DFT results

At the MACE-MPA-0 (machine-learned potential) level, ZnAuAg₃ [Cm] (remark: doubtful: the cell and its end members may not have kept one structure) shows a mixing energy relative to Au₂Ag₃ and Zn₂Ag₃ in the C2/m structure of -23.99 meV atom⁻¹.